First-principles data

SevenNet-l3i5 (machine-learned potential) gives a neutral V_Al center in AlMn5Ta4 [P4/mmm] (vs. pure elements, 40 atoms/cell) a defect formation enthalpy ΔHf of 3.0 eV.